Computed values

| Compound | Case | Theory | Remark | Result |
|---|---|---|---|---|
| otherwise hydrogen-terminated 4H-SiC(000-1) surface with steps one bilayer high | reaction NH3(g) → NH2* + H* (dissociative adsorption; NH2 goes to the Si atom and H to the C atom) at an atom of a step's edge and a top atom bonded to it (bare Si and bare C), A = 2.62 nm² per surface cell | ωB97M-V//r2SCAN+rVV10 | not checked against measurements | precursor-state adsorption energy before reaction (negative = bound) -1.49 eV; product energy referenced to the separated reactants -3.43 eV |
| rutile SnO2(110), hydroxylated with 4.7 terminal OH/nm² and 4.7 bridging OH/nm² | reaction O-InMe2* + H2O → O-InMe(OH)* + CH4 (co-reactant's ligand exchange; following O-H* + InMe3 → O-InMe2* + CH4; the grafted In is bonded to one O and one OH of the surface), A = 1.29 nm² per surface cell | ωB97M-V//r2SCAN+rVV10 | not checked against measurements; sensitive to the slab's thickness | precursor-state adsorption energy before reaction (negative = bound) -0.69 eV; energy change on going from the separated reactants to the separated products -0.92 eV; energy change from separated reactants to products still adsorbed on the surface -1.09 eV; desorption energy of the gaseous product 0.16 eV |
| bare Ir(111) | reaction N2H4 → NH2* + NH2* (dissociative adsorption), 1.02 nm² cell | RPBE//r2SCAN+rVV10 | not checked against measurements | precursor-state adsorption energy before reaction (negative = bound) -0.62 eV; product energy referenced to the separated reactants -0.81 eV; reaction energy ΔE, separated reactants → product, at the most favorable site found -1.41 eV |
| bare α-MoO3(010) | ligand transfer O* + NbF5 → O-NbF4* + F*, which hands F to a top Mo atom (originally bonded to 6 O), 1.29 nm² cell | HSE06-D3(BJ)//r2SCAN+rVV10 | not checked against measurements; the slab may be too thin | adsorption energy of the unreacted molecule (negative = exothermic) -0.61 eV; energy of reaction, separated reactants to product 0.24 eV; ΔE_rxn (separated reactants → product, most favourable site found) -0.11 eV |
| amorphous SiO2 with a surface OH density of 4.1 nm⁻² | etch step (*O)2SiF2 + HCOOH(g) → (*O)SiF2(OCHO) + *OH (HCOOH breaking the Si-O back bond; once the site has reacted with 1 HF), Si site with initial bond lengths Si-F 1.57, 1.58 Å and Si-O 1.60, 1.61 Å, breaking the 1.61 Å bond, 1.45 nm² cell | HSE06-D3(BJ)//r2SCAN+rVV10 with a ωB97M-V cluster correction | not checked against measurements; one patch of a glass that a learned potential made; one site of one small amorphous model; the surface is metastable, as it has a lower form | adsorption energy of the pre-reaction complex (negative if exothermic) -0.67 eV; relative energy of the product (separated reactants = 0) 0.13 eV |
| Si0.5Ge0.5(100)-(2×1) with its dimer atoms each bearing one Cl | etch step (*Si)SiCl3 + HCl(g) → *SiH + SiCl4(g) (HCl breaking the last Si-Si back bond; once the site has reacted with 2 Cl2), surface area of 1.22 nm² per cell | HSE06-D3(BJ)//r2SCAN+rVV10 | not checked against measurements; includes the strain of a crowded layer; one random arrangement of the alloy | adsorption energy of the unreacted molecule (negative = exothermic) -0.22 eV |
| amorphous HfO2 with 6.7 OH/nm² | reaction O-H* + Ta(NMe2)5 → O-Ta(NMe2)4* + HNMe2 (first ligand exchange), A = 1.19 nm² per surface cell | rev-vdW-DF2//r2SCAN+rVV10 | not checked against measurements; a more strongly bound state lies off this path; one patch of a glass that a learned potential made | precursor-state adsorption energy before reaction (negative = bound) -1.08 eV |
| otherwise H-covered Si(110) | reaction PH3(g) → PH2* + H* (dissociative adsorption) at two bonded surface atoms (bare Si and bare Si), 1.25 nm² cell | HSE06-D3(BJ)//r2SCAN+rVV10 with a CCSD(T) cluster correction | not checked against measurements | precursor-state adsorption energy before reaction (negative = bound) -1.06 eV; product energy referenced to the separated reactants -2.46 eV |
| clean Si(001)-(2×1) with one subsurface As atom just below the reaction site | reaction AsH3(g) → AsH2* + H* (dissociative adsorption) at the two atoms of one dimer (bare Si and bare Si), A = 2.36 nm² per surface cell | HSE06-D3(BJ)//r2SCAN+rVV10 | not checked against measurements; its electronic state is in doubt | precursor-state adsorption energy before reaction (negative = bound) -1.14 eV; product energy referenced to the separated reactants -2.37 eV |
| H-covered AlN(000-1) | reaction Ga(C2H5)3(g) + H* → Ga(C2H5)2* + C2H6(g) (exchange with a surface group; the molecule's C atom bonds to the surface group's H atom, and the rest of the molecule stays on the surface) at a surface N atom, H on three top atoms in four, 1.00 nm² cell | ωB97M-V//r2SCAN+rVV10 | not checked against measurements | precursor-state adsorption energy before reaction (negative = bound) -1.90 eV; energy change on going from the separated reactants to the separated products -1.19 eV; energy change from separated reactants to products still adsorbed on the surface -1.54 eV; desorption energy of the gaseous product 0.34 eV |
| otherwise H-covered GaN(0001) | reaction NH3(g) + CH3* → NH2* + CH4(g) (exchange with a surface group; the molecule's H atom bonds to the surface group's C atom, and the rest of the molecule stays on the surface) at a surface Sc atom next to Ga, H on three top atoms in four, a neighbouring Ga bears H, 1.05 nm² cell | ωB97M-V//r2SCAN+rVV10 | not checked against measurements | precursor-state adsorption energy before reaction (negative = bound) -2.05 eV; energy change on going from the separated reactants to the separated products -2.22 eV; energy change from separated reactants to products still adsorbed on the surface -2.57 eV; desorption energy of the gaseous product 0.35 eV |
| (110) face of molybdenum with 0.5 monolayer of atomic oxygen in a (2×1) superstructure on threefold-coordinated hollow sites | reaction H2O → OH* + H* (dissociative adsorption), A = 1.12 nm² per surface cell | rev-vdW-DF2//r2SCAN+rVV10 | not checked against measurements | precursor-state adsorption energy before reaction (negative = bound) -0.66 eV; product energy referenced to the separated reactants -0.81 eV; reaction energy ΔE, separated reactants → product, at the most favorable site found -1.54 eV |
| GaN(0001) with H background coverage around the reaction site | reaction AlCH3(g) + NH2* → NH(AlH(CH3))* (insertion in a surface bond) at a surface Ga atom, H-covered to 0.75 monolayer, next to an H-covered Ga, 1.05 nm² periodic surface cell | rev-vdW-DF2//r2SCAN+rVV10 | not checked against measurements; the surface rearranged as it relaxed | precursor-state adsorption energy before reaction (negative = bound) -3.46 eV; product energy referenced to the separated reactants -3.06 eV |
| fluorine-passivated β-Ga2O3(010) with 11.6 fluorine atoms per nm² | ligand transfer F* + SiCl4 → Cl* + SiFCl3, which hands Cl to a top Ga atom (originally bonded to 3 F and 2 O; already with 1 Cl in place of as many F), surface area of 1.37 nm² per cell | r2SCAN+rVV10 | not checked against measurements; the surface is metastable, as it has a lower form | adsorption energy of the unreacted molecule (negative = exothermic) -0.68 eV; energy change of reaction, separated reactants to products after desorption -0.54 eV; reaction energy with products still adsorbed, relative to the separated reactants -1.18 eV; product desorption energy 0.64 eV |
| bare tetragonal SrTiO3(001), SrO-ended | etch step CH3Cl(g) → CH3 (on 1 O and 1 Sr) + Cl (on 2 Sr) (CH3Cl breaking its C-Cl bond), 1.21 nm² cell | r2SCAN+rVV10 | not checked against measurements | adsorption energy of the unreacted molecule (negative = exothermic) -0.47 eV; energy of reaction, separated reactants to product -1.91 eV |
| Ge(111)-Cl surface | reaction GeH4(g) + Cl* → H* + GeH3Cl(g) (exchange with a surface group; the two bonds swap partners) at a surface Ge atom, A = 1.25 nm² per surface cell | rev-vdW-DF2//r2SCAN+rVV10 | not checked against measurements | precursor-state adsorption energy before reaction (negative = bound) -0.13 eV; energy change on going from the separated reactants to the separated products 0.04 eV; energy change from separated reactants to products still adsorbed on the surface -0.23 eV; desorption energy of the gaseous product 0.26 eV |
| HfF4(100) with a single extra HfF4 formula unit | ligand transfer F* + SiCl4 → Cl* + SiFCl3, which hands Cl to the added Hf atom (originally bonded to 6 F), surface area of 1.52 nm² per cell | r2SCAN+rVV10 | not checked against measurements | adsorption energy of the unreacted molecule (negative = exothermic) -0.61 eV; energy change of reaction, separated reactants to products after desorption -0.09 eV; reaction energy with products still adsorbed, relative to the separated reactants -0.77 eV; product desorption energy 0.68 eV; ΔE (separated reactants → separated products, most stable surface structure found) -0.29 eV |
| bare Rh(111) surface | reaction HfCl4 → HfCl3* + Cl* (dissociative adsorption), A = 0.99 nm² per surface cell | r2SCAN+rVV10 | not checked against measurements; r2SCAN+rVV10's magnetism here may be an artefact | precursor-state adsorption energy before reaction (negative = bound) -2.68 eV; product energy referenced to the separated reactants -2.52 eV; reaction energy ΔE, separated reactants → product, at the most favorable site found -2.62 eV |
| NH2/NH-terminated β-Si3N4(0001) (6.0 NH2 nm⁻², 6.0 NH nm⁻²) | reaction N-H* + SiH(NMe2)3 → N-SiH(NMe2)2* + HNMe2 (first ligand exchange), A = 1.50 nm² per surface cell | RPBE//r2SCAN+rVV10 | not checked against measurements | precursor-state adsorption energy before reaction (negative = bound) 0.31 eV; energy change on going from the separated reactants to the separated products 0.23 eV; energy change from separated reactants to products still adsorbed on the surface 0.36 eV; desorption energy of the gaseous product -0.14 eV |
| bare Ru(0001) surface | reaction AlMe3 → AlMe2* + Me* (dissociative adsorption), A = 1.01 nm² per surface cell | r2SCAN+rVV10 | not checked against measurements | precursor-state adsorption energy before reaction (negative = bound) -2.29 eV; product energy referenced to the separated reactants -2.61 eV |